First-principles data

compound  space group  case  functional  remark  result
NiZnInSb  P3m1  (11-20) surface, 6.4 Å film  GGA-PBE  -  mean nearest-neighbour distance 2.551 angstrom; height difference between the highest and lowest nuclei in the film 4.561 angstrom; minimum interatomic distance 2.457 angstrom
InGaPAs  R3m  (11-20) slab, 6.1 Å slab  GGA-PBEsol  -  mean nearest-neighbour distance 2.433 angstrom; height difference between the highest and lowest nuclei in the film 4.827 angstrom; minimum interatomic distance 2.348 angstrom
NbPSe  Immm  (100) surface, 3.4 Å film  GGA-PBEsol  -  mean nearest-neighbour distance 2.411 angstrom; height difference between the highest and lowest nuclei in the film 2.987 angstrom; minimum interatomic distance 2.283 angstrom
LiAl3  I4/mmm  (100) surface, 6.1 Å film  GGA-PBE  -  mean nearest-neighbour distance 2.786 angstrom; height difference between the highest and lowest nuclei in the film 4.444 angstrom; minimum interatomic distance 2.715 angstrom
ordered Zr0.5Ti0.5O2  I-4m2  (100) slab, 7.8 Å slab  GGA-PBEsol  -  mean nearest-neighbour distance 1.903 angstrom; height difference between the highest and lowest nuclei in the film 6.622 angstrom; minimum interatomic distance 1.762 angstrom
CdO  -  (001) film, about 12 Å thick, with Cu for the outermost Cd  GGA-PBEsol  -  mean nearest-neighbour distance 2.187 angstrom; separation of the outermost nuclei along the surface normal 9.105 angstrom; distance from a substituted site to the nearest host atom in the film 2.090 angstrom
BiSbSe3  -  2D slab  GGA-PBE  -  mean nearest-neighbour distance 2.816 angstrom; separation of the outermost nuclei along the surface normal 6.988 angstrom; lattice parameter a 4.115 angstrom; b lattice parameter 7.176 angstrom; average distance from Se to its 3 nearest neighbors 2.904 angstrom
Mg2SnS3  P-3m1  (10-10) slab, 13.1 Å slab  r²SCAN  -  mean nearest-neighbour distance 2.496 angstrom; height difference between the highest and lowest nuclei in the film 12.41 angstrom; minimum interatomic distance 2.313 angstrom
hexagonal InN  -  (11-20) slab, 5.3 Å slab  GGA-PBEsol  -  mean nearest-neighbour distance 2.092 angstrom; height difference between the highest and lowest nuclei in the film 3.641 angstrom; minimum interatomic distance 2.066 angstrom
RuNbO4  Cmmm  (100) slab, 6.5 Å slab  GGA-PBEsol  -  mean nearest-neighbour distance 1.914 angstrom; height difference between the highest and lowest nuclei in the film 6.010 angstrom; minimum interatomic distance 1.823 angstrom
α-quartz GeO2  -  (0001) slab, 9.4 Å slab  LDA  doubtful  mean nearest-neighbour distance 1.736 angstrom; minimum interatomic distance 1.715 angstrom
Ti2NbN3  I4/mmm  (001) slab, 19.2 Å slab  GGA-PBEsol  -  mean nearest-neighbour distance 2.084 angstrom; height difference between the highest and lowest nuclei in the film 17.29 angstrom; minimum interatomic distance 2.035 angstrom